Calculated properties

compound  system  method  remark  O 1s BE (vs. E_vac of the adsorbate-free surface, one-point calibration to experiment) [eV]  O 1s relative binding energy (substrate line set to zero) [eV]  initial-state contribution to the O 1s core-level shift relative to the substrate peak [eV]  final-state (screening) contribution to the O 1s binding energy shift from the substrate line [eV]
aminated monoclinic HfO2(001), with 3.8 bridging NH2 and 3.8 bridging OH per nm²  O atom (bonded to H and C, and to Hf of the surface; accepting an H bond from N, donating an H bond to O) of intact adsorbed MeOH, coverage 0.95 per nm²  r²SCAN ΔSCF on r²SCAN+rVV10 geometries  its lab check passed, but had no case like this; the surface is metastable, as it has a lower form  538.15  3.44  1.93  1.51